Calculated properties

- a free-standing (011) film of 12 cation layers cut from polar orthorhombic (Pca21) Hf0.5Zr0.5O2, polar axis c, Hf and Zr in alternate planes, with 1 × (OH⁻ added on the positive face and H⁺ added on the negative face) per 37 Å² cell: one-shot HSE06 on r²SCAN+rVV10 orbitals and geometries (remark: not checked against measurements; sensitive to the arrangement of H; the k-mesh can miss a band edge) ionization potential E_vac − E_VBM at the positively polarized surface 7.79 eV, VBM depth below the vacuum level of the negative polar face 6.40 eV, E_ea (positively polarised face) 2.77 eV, electron affinity of the negative polar surface 1.38 eV, calculated E_gap (counting any surface states) 5.02 eV
- unsupported (112) nanosheet comprising 16 cationic layers of t-HfO₂ (P42/nmc), indices defined for lattice constants 3.6, 3.6, 5.2 Å, nothing adsorbed, not allowed to lower its symmetry: one-shot HSE06 on r²SCAN+rVV10 orbitals and geometries (remark: not checked against measurements; keeps its phase only while its symmetry is held; the k-mesh can miss a band edge) mean ionization potential (IP) of the top and bottom surfaces 6.36 eV, average electron affinity (EA) of the top and bottom surfaces 1.24 eV, calculated E_gap (counting any surface states) 5.13 eV
- unsupported (001) nanosheet comprising 6 cationic layers of t-ZrO₂ (P42/nmc), reference cell for hkl: 3.6 × 3.6 × 5.2 Å, adsorbate loading per face: 2 HF per 26 Å²: HSE06 on r²SCAN+rVV10 geometries (remark: not checked against measurements; it may have no barrier to the lower form; sensitive to the arrangement of H; only metastable; the k-mesh can miss a band edge) mean ionization potential (IP) of the top and bottom surfaces 8.48 eV, average electron affinity (EA) of the top and bottom surfaces 2.92 eV, calculated E_gap (counting any surface states) 5.55 eV
- brookite TiO₂(100) (Pbca, free-standing slab, 6 cation layers), indices referred to a 9.2 × 5.4 × 5.1 Å cell, in-plane lattice parameters optimized, as-cut areas used, clean surfaces: one-shot HSE06 on r²SCAN+rVV10 orbitals and geometries (remark: this method missed its lab check; the k-mesh can miss a band edge) ionization energy from the bulk VBM averaged over both surfaces 8.80 eV